Calculated properties

| formula | space group | functional | result |
|---|---|---|---|
| C₁₆H₁₅ClN₄O₂ | P1̄ | r2SCAN with spin–orbit coupling | spin splitting ΔE_VB 0.00 meV; valence-band spin-splitting coefficient α 0.00 eV Å; spin splitting of the conduction band 0.00 meV; conduction-band spin-splitting coefficient α 0.00 eV Å |
| Sr₆Te₃Se₂S | C2/m | r2SCAN with spin–orbit coupling | spin splitting ΔE_VB 0.00 meV; valence-band spin-splitting coefficient α 0.00 eV Å; spin splitting of the conduction band 0.00 meV; conduction-band spin-splitting coefficient α 0.00 eV Å |
| barium trisulfide (BaS₃) | P2₁2₁2 | r2SCAN with spin–orbit coupling | spin splitting ΔE_VB 5 meV; valence-band spin-splitting coefficient α 0.15 eV Å; spin splitting of the conduction band 0.00 meV |
| C10H10N2O8S2Zn | P-1 | r2SCAN with spin–orbit coupling | spin splitting ΔE_VB 0.00 meV; valence-band spin-splitting coefficient α 0.00 eV Å; spin splitting of the conduction band 0.00 meV; conduction-band spin-splitting coefficient α 0.00 eV Å |
| CsRhMo₂O₈ | P3̄m1 | r2SCAN with spin–orbit coupling | spin splitting ΔE_VB 0.00 meV; valence-band spin-splitting coefficient α 0.00 eV Å; spin splitting of the conduction band 0.00 meV; conduction-band spin-splitting coefficient α 0.00 eV Å |
| Li4PbPdO6 | C2 | r2SCAN with spin–orbit coupling | spin splitting ΔE_VB 13 meV; spin splitting of the conduction band 3 meV |
| K2CaPuO6 | Fm-3m | r2SCAN with spin–orbit coupling | spin splitting ΔE_VB 0.00 meV; valence-band spin-splitting coefficient α 0.00 eV Å; spin splitting of the conduction band 0.00 meV; conduction-band spin-splitting coefficient α 0.00 eV Å |
| Y₃TaO₇ | C222₁ | r2SCAN with spin–orbit coupling | spin splitting ΔE_VB 0.00 meV; spin splitting of the conduction band 8 meV; conduction-band spin-splitting coefficient α 0.21 eV Å |
| C₁₀H₂₀O₇ | P1̄ | r2SCAN with spin–orbit coupling | spin splitting ΔE_VB 0.00 meV; valence-band spin-splitting coefficient α 0.00 eV Å; spin splitting of the conduction band 0.00 meV; conduction-band spin-splitting coefficient α 0.00 eV Å |
| NaCdSb | Pnma | r2SCAN with spin–orbit coupling | spin splitting ΔE_VB 0.00 meV; valence-band spin-splitting coefficient α 0.00 eV Å; spin splitting of the conduction band 0.00 meV; conduction-band spin-splitting coefficient α 0.00 eV Å |
| C₂₄H₈O₆ | P2₁/c | r2SCAN with spin–orbit coupling | spin splitting ΔE_VB 0.00 meV; valence-band spin-splitting coefficient α 0.00 eV Å; spin splitting of the conduction band 0.00 meV; conduction-band spin-splitting coefficient α 0.00 eV Å |
| Y3In2Ga3O12 | Ia-3d | r2SCAN with spin–orbit coupling | spin splitting ΔE_VB 0.00 meV; valence-band spin-splitting coefficient α 0.00 eV Å; spin splitting of the conduction band 0.00 meV; conduction-band spin-splitting coefficient α 0.00 eV Å |
| orthorhombic sodium metatantalate | Pnma | r2SCAN with spin–orbit coupling | spin splitting ΔE_VB 0.00 meV; valence-band spin-splitting coefficient α 0.00 eV Å; spin splitting of the conduction band 0.00 meV; conduction-band spin-splitting coefficient α 0.00 eV Å |
| Na₂LiTlF₆ | P2₁/c | r2SCAN with spin–orbit coupling | spin splitting ΔE_VB 0.00 meV; valence-band spin-splitting coefficient α 0.00 eV Å; spin splitting of the conduction band 0.00 meV; conduction-band spin-splitting coefficient α 0.00 eV Å |
| LiP₅ | Pna2₁ | r2SCAN with spin–orbit coupling | spin splitting ΔE_VB 3 meV; spin splitting of the conduction band 2 meV |
| Na3Li3In2F12 | Ia-3d | r2SCAN with spin–orbit coupling | spin splitting ΔE_VB 0.00 meV; valence-band spin-splitting coefficient α 0.00 eV Å; spin splitting of the conduction band 0.00 meV; conduction-band spin-splitting coefficient α 0.00 eV Å |
| NaLiMgF₄ | Imma | r2SCAN with spin–orbit coupling | spin splitting ΔE_VB 0.00 meV; valence-band spin-splitting coefficient α 0.00 eV Å; spin splitting of the conduction band 0.00 meV; conduction-band spin-splitting coefficient α 0.00 eV Å |
| PbSn(AsO₄)₂ | C2/m | r2SCAN with spin–orbit coupling | spin splitting ΔE_VB 0.00 meV; valence-band spin-splitting coefficient α 0.00 eV Å; spin splitting of the conduction band 0.00 meV; conduction-band spin-splitting coefficient α 0.00 eV Å |
| Tl2SrCr2O8 | R-3m | r2SCAN with spin–orbit coupling | spin splitting ΔE_VB 0.00 meV; valence-band spin-splitting coefficient α 0.00 eV Å; spin splitting of the conduction band 0.00 meV; conduction-band spin-splitting coefficient α 0.00 eV Å |
| CdZr₂TeO₈ | Cmmm | r2SCAN with spin–orbit coupling | spin splitting ΔE_VB 0.00 meV; valence-band spin-splitting coefficient α 0.00 eV Å; spin splitting of the conduction band 0.00 meV; conduction-band spin-splitting coefficient α 0.00 eV Å |
| rubidium hexafluoroarsenate(V) (RbAsF₆) | R3̄ | r2SCAN with spin–orbit coupling | spin splitting ΔE_VB 0.00 meV; valence-band spin-splitting coefficient α 0.00 eV Å; spin splitting of the conduction band 0.00 meV; conduction-band spin-splitting coefficient α 0.00 eV Å |
| Bi₁₄O₁₆(SO₂)(SO₄)₄ | C2 | r2SCAN with spin–orbit coupling | spin splitting ΔE_VB 29 meV; spin splitting of the conduction band 70 meV; conduction-band spin-splitting coefficient α 0.38 eV Å |
| Ba2HfS4 | P21/m | r2SCAN with spin–orbit coupling | spin splitting ΔE_VB 0.00 meV; valence-band spin-splitting coefficient α 0.00 eV Å; spin splitting of the conduction band 0.00 meV; conduction-band spin-splitting coefficient α 0.00 eV Å |
| CaLa2ThN4 | I4/mmm | r2SCAN with spin–orbit coupling | spin splitting ΔE_VB 0.00 meV; valence-band spin-splitting coefficient α 0.00 eV Å; spin splitting of the conduction band 0.00 meV; conduction-band spin-splitting coefficient α 0.00 eV Å |